DFT results

| Formula | Symmetry | Case | Theory | Remark | Result |
|---|---|---|---|---|---|
| magnesium- and titanium-codoped wurtzite AlN, with 16.7% and 16.7% of cation sites occupied, respectively | - | (0001) film, εxx = εyy = -3%, single SQS cell (Al32Mg8Ti8N48) | PBEsol | not checked against measurements | unit-cell dimension a 3.097 Å; c-axis length 5.140 Å |
| interstitial O at the asymmetric 86° grain boundary (8 -9 1 5)/(4 -3 -1 -15) in hcp Ru | - | site ranked 74 of 143 from the most stable by a learned potential, 0.97 solute atoms per nm² | r2SCAN + Landauer transport | this method missed its lab check on pure metals' clean boundaries | added area-specific resistance vs. the undoped boundary 0.031 fΩ m²; resistance-area product 0.845 fΩ m²; mean electron reflection probability for incidence from the (8 -9 1 5) grain 55.2 %; mean electron reflection probability for incidence from the (4 -3 -1 -15) grain 61.0 %; Landauer conductance per unit area 0.6874 ×10¹⁵ S/m² |
| MnP-type NiSi(010) / C11b WSi2(110) junction | - | written bottom/top, 5:8 surface unit cells matched, mismatch strain up to 2.2%, each crystal twisted by 2° from the previous one (close-packed rows) | RPBE | the same calculation in r2SCAN missed its lab check; an idealized interface | work of adhesion of WSi2 on NiSi 2.72 J/m2 |
| amorphous indium-gallium oxide (1:1 In:Ga) | - | In atom (neighbours O at 2.07, 2.10, 2.10, 2.29, 2.32 and 2.55 Å; nearest metal Ga at 3.18 Å; 4.02 Å from the defect) at an O vacancy (charge +1; the missing O was bonded to 3 Ga; nearest metals Ga at 1.8 Å, Ga at 2.0 Å, Ga at 2.5 Å, In at 3.4 Å and Ga at 3.9 Å) | HSE06 on r2SCAN geometries | not checked against measurements; a learned potential made the glass; it may ionize in a larger cell; this method's Ga and In couplings were 30 to 70% too small in two measured radicals; the isotropic part lacks core polarization; this form is never the stable one in HSE06 | isotropic ¹¹⁵In HFCC 159 MHz; principal value of A(¹¹⁵In) with the smallest magnitude 154 MHz; intermediate-magnitude principal value of the ¹¹⁵In hyperfine tensor 154 MHz; A_max(¹¹⁵In) (hyperfine principal value of largest magnitude) 168 MHz |
| bare Rh(111) surface | - | Cl atom (bonded to Ta, and to Rh of the surface; one of 2 alike) of intact adsorbed TaCl5, adsorbate coverage of 1.01 per nm² | RPBE ΔSCF on r2SCAN+rVV10 geometries | its lab check passed, but had no case like this | Cl 2p3/2 BE (vs. EF, one-point calibration to experiment) 198.81 eV |
| alpha-quartz silica | P3_221 | Ge_Si center, charge -1, spin 1/2, about C1 symmetry, nucleus: Ge with 4 O at 1.80 to 1.92 Å, part of the defect and with the most spin | PBEsol on HSE06 geometries | a lower, rearranged state exists | ⁷³Ge quadrupolar coupling constant 26.7 MHz; Voronoi spin population of the atom 0.414 electrons |
| InGaZnO4 | P2/m | interstitial F next to interstitial F, Ga and Zn ordered in rows, charge -1, spin 1/2, about Cs symmetry, nucleus: In with 6 O at 2.14 to 2.24 Å, 3.12 Å from the atom with the most spin | r2SCAN on HSE06 geometries | this charge is never the stable one | Voronoi spin population of the atom -0.003 electrons |
| Mg on Ga's site with added H near the interface of amorphous SiO2 on amorphous InGaZnO4 (model 2) | - | 3.9 Å into the amorphous InGaZnO4 from interface 1 | HSE06 | one site in one model | total spin moment in charge state 0 0.00 μB |
| non-crystalline In–Ga–Zn oxide with [In]:[Ga]:[Zn] = 2:1:2 | - | Zn atom (bonded to 4 O; 3.79 Å from the defect) at an O vacancy holding one H (charge -1; as H on metal; the missing O was bonded to 2 In and 2 Zn; nearest metals Zn at 2.0 Å, In at 2.1 Å, In at 2.3 Å, Zn at 2.4 Å and Ga at 2.7 Å) | LAK on r2SCAN geometries | such values missed their lab check; a learned potential made the glass; it may ionize in a larger cell; metals trap two of the electrons, and in HSE06 such forms are almost never as stable as charge +1 | zinc-67 quadrupolar coupling C_Q 15.0 MHz |
| reaction Ir(EtCp)(chd)* → Ir(cyclo[C(CHCH3)CHCHCHCH])(chd)* + H* on Ir(211) | - | chd: 1,3-cyclohexadiene | RPBE//rev-vdW-DF2 | this method puts whole depositions too far uphill | reaction energy relative to isolated adsorbed species, without coadsorbate interactions -1.09 eV |
| parallel bilayer of MoSe2 with its upper layer shifted 1/6 of the cell's long diagonal from AbA AbA stacking | - | at -4% biaxial strain, sites lettered from the bottom, anions in capitals, AbA BcB is at 1/3 | r2SCAN+rVV10 | not checked against measurements | total energy relative to the AbA BcB configuration 37.52 meV per unit cell; vdW gap d_vdW (atomic plane to atomic plane) 3.635 Å; ΔV (top vacuum − bottom vacuum) -5.8 mV |
| gaseous In(OMe)3 | - | name: trimethoxoindium | ωB97M-V//ωB97X-D3(BJ) | - | ΔE_relax (cation, neutral geometry → cation geometry) -0.96 eV; anion relaxation energy (E_relaxed − E_neutral geometry) -1.23 eV |
| gas-phase dissociative electron attachment e⁻ + Al(acac)2 → Al(acac)⁻ + acac | - | acac: acetylacetonato | ωB97M-V//ωB97X-D3(BJ) | not checked against measurements | thermochemical threshold at 0 K 4.01 eV |
| antiparallel two-layer stack with H-MoTe2 below, SnS2 above and atomic planes ordered AbA BaC from the bottom up | - | registry given bottom first, anions in caps, strained to a shared lattice constant a | r2SCAN+rVV10 | not checked against measurements | vdW gap d_vdW (atomic plane to atomic plane) 3.272 Å; ΔV (top vacuum − bottom vacuum) -118.4 mV; interlayer shear mode frequency in the rigid-layer approximation 18.0 cm⁻¹; rigid-layer LBM frequency 29.1 cm⁻¹; electron transfer from the bottom layer to the top layer 4.97 ×10¹² cm⁻² |
| the gas-phase reaction CH3CH2OH + SiH(NH2)3 → H2 + Si(NH2)3(OCH2CH3) | - | second reactant: a molecular model of a hydride on nitride; surface modeled: silicon nitride | r2SCAN-D4//ωB97X-D3(BJ) | not checked against measurements | activation enthalpy at 298 K relative to the separated reactants on the singlet surface 87.8 kJ mol⁻¹ |
| 4H-silicon carbide | P6_3mc | (B_C–B_C) defect complex, 4H polytype, charge -1, spin 1/2, on the quasi-cubic site of C and the quasi-cubic site of C, about Cs symmetry | HSE06 | - | net unpaired spin on all boron atoms combined 0.47 electrons; net unpaired spin on all carbon atoms combined 0.26 electrons; net unpaired spin on all silicon atoms combined 0.27 electrons |
| an adlayer of C6H6 on Mo/Si-terminated tetragonal MoSi2(110) | - | 1.25 nm² cell | RPBE//rev-vdW-DF2 | not checked against measurements | adsorption energy per adsorbate averaged over the adlayer, 0.8 per square nanometre, negative if bound 0.30 eV; adsorption energy per adsorbate averaged over the adlayer, 1.6 per square nanometre, negative if bound 0.37 eV; adsorption energy per adsorbate averaged over the adlayer, 2.4 per square nanometre, negative if bound 0.44 eV; adsorption energy per adsorbate averaged over the adlayer, 3.2 per square nanometre, negative if bound 0.43 eV |
| P21/c monoclinic phase of ZrO2 with Sr dopants at 6.25% of cation sites and charge-neutralizing O vacancies at 3.12% of sites | - | unstressed, disorder represented by a single Zr30Sr2O62 quasirandom cell | PBEsol | - | average clamped static dielectric constant 21.3; smallest principal component of the clamped static dielectric tensor 18.0; intermediate principal static κ at fixed strain 21.7; highest principal static relative permittivity at constant strain 24.1 |
| polar orthorhombic (Pca21) ZrO2 with Mg on 3.12% of the cation sites and compensating vacancies on 1.56% of the O sites | - | (111) film at -2% biaxial strain, one quasi-random Zr31MgO63 cell, uniform polarization reversal with the polar and spacer layers swapping roles | HSE06 on r2SCAN+rVV10 geometries | - | computed Eg (at the transition state) 5.30 eV |
| pentatungsten trisilicide | I4/mcm | V_Si center, Si (4a) site | RPBE + dilute-defect thermodynamics | not checked against measurements | low-temperature effective formation energy at exact stoichiometry 0.63 eV |
| bare Cu(111) surface | - | intact adsorbed MeNHNH2, adsorbate coverage of 1.14 per nm² | r2SCAN on r2SCAN+rVV10 geometries | - | surface work function in the presence of the adsorbate 3.25 eV |
| silicon | Fd-3m | ordered alloy with tin at a site fraction x = 1/32 on the silicon sublattice, I-43m Si31Sn cell, zero net charge, [111] tensile loading, transverse and shear stresses relaxed | r2SCAN | on a coarse k-mesh that may miss the band edges | band gap at the r2SCAN peak stress (highest occupied to lowest unoccupied level, zero if the solute adds carriers) 0.00 eV |
| gaseous Ni(CO)3(PH3) | - | name: tricarbonyl(phosphine)nickel | ωB97X-D3(BJ) | - | r(Ni-C) (center to ligand) 1.818 Å; Ni-P internuclear distance 2.207 Å; ∠C–Ni–C 112 deg; angle C-Ni-P 107 deg |
| aqueous cleavage of the Si-O bond of SiH(SiH3)2-OH (a cluster model of silicon) by HF2⁻ | - | 3 additional explicit water molecules, 1 M etchant, associative mechanism | DLPNO-CCSD(T)/CBS//B3LYP-D4 plus ωB97M-V/SMD solvation | this method missed its lab check | maximum Gibbs energy rise from the reactants or any minimum to a later transition state at 25 °C 63.8 kJ mol⁻¹; per-bond log10 TST rate (rate in s⁻¹) for 1 M etchant at T = 25 °C 1.6 |
| clean α-Al2O3(0001) | - | Si atom (in SiH3; bonded to 3 H, and to O of the surface) of reacted SiH3Cl (split into SiH3 (on O) and Cl (on Al)), adsorbate coverage of 0.73 per nm² | PBEsol ΔSCF on r2SCAN+rVV10 geometries | not checked against measurements; other products may be lower | Si 2p3/2 core-electron binding energy shift (ΔCEBE) relative to Si attached to 3 H and Cl in an isolated SiH3Cl molecule -1.63 eV |
| rearrangement of Ti(NH)F4* into Ti(HF)NF3* on the N/Ti termination of TiN(100) | - | - | RPBE//rev-vdW-DF2 | - | transition-state energy relative to the adsorbed reactant 1.81 eV |
| gas-phase dissociative electron attachment e⁻ + As(iPr)Cl2 → As(iPr)Cl⁻ + Cl | - | - | CCSD(T)//ωB97X-D3(BJ) | not checked against measurements | thermochemical threshold at 0 K 1.93 eV |
| aqueous-phase hydrolysis of the Sn-O linkage by water in the Sn(OH)3-OSn(OH)3 cluster representing SnO2 | - | no further explicit waters, etchant at 1 mol/L, hydrolysis | ωB97M-V/C-PCM//B3LYP-D4 | this method missed its lab check; the change with temperature is unreliable; the metal has fewer neighbors than in many solids, so may react far more easily than its film; the metal may hold too few waters; ωB97M-V's barriers on metals are below measured ones; forms with a further bridge, which can be much lower, were left out | common logarithm of the transition-state theory (TST) rate per bond per second in pure water at 80 °C 5.9; common logarithm of the transition-state theory (TST) rate per bond per second in pure water at 160 °C 7.1 |
| clean Mo(110) surface versus an a-SiO2 surface with 4.1 OH groups per nm² | - | initial uptake of bis(tert-butylimido)bis(dimethylamido)molybdenum after the inhibitor butanal (100 Pa; a full layer wherever it stays), p_precursor = 10 Pa | transition-state theory on r2SCAN+rVV10 (no better than guessing on published processes) | this method missed its lab check on sticking probabilities; first steps on ideal surfaces, not a film's selectivity; one patch of a glass that a learned potential made; the slab has a lower form; this approach missed its lab check on selectivity; uptake on Mo(110) may be too low; uptake on SiO2 may be too high | log10(R_Mo(110)/R_SiO2) for uptake at 150 °C -66.7; log10(R_Mo(110)/R_SiO2) for uptake at 250 °C -56.1; log10(R_Mo(110)/R_SiO2) for uptake at 350 °C -48.9 |
| glassy Ga2O3 | - | O atom (bonded to 3 Ga; 3.63 Å from the defect) at an O vacancy holding one H (charge -1; as H on metal; the missing O was bonded to 3 Ga; nearest metals Ga at 1.8 Å, Ga at 1.9 Å, Ga at 2.4 Å, Ga at 3.3 Å and Ga at 3.6 Å) | r2SCAN | not checked against measurements; a learned potential made the glass; metals trap two of the electrons, and in HSE06 such forms are almost never as stable as charge +1; without the cell's charged background, about 0.2 eV higher per unit of positive charge; with the core hole its sign may differ | initial-state O 1s binding energy relative to the average for oxygen in the defect-free film -0.44 eV; initial-state contribution to the O 1s binding energy shift, referenced to the same atom with no defect present 0.03 eV |
| ZrVP | Pnma | r2SCAN structure, axes b < a < c | r2SCAN+SOC | - | mean Fermi velocity vF 3.31 ×10⁵ m/s |
| Tl-1212 Cu2CaSr2TlO7 | - | structure optimized with r2SCAN | LAK + Boltzmann transport with a constant mean free path | the same calculation in r2SCAN missed its lab check; so anisotropic that a polycrystal's value can lie far from the mean; numerically unsure, as it hardly conducts in one direction | nH(295 K) from the magnitude of the mean Hall coefficient 0.604 ×10²² cm⁻³ |